Calculated properties

At the r2SCAN level, tetragonal Pu2CuLiO2Se2 (space group P-4m2, no. 115) shows a mean electron mass of 4.20 m_e.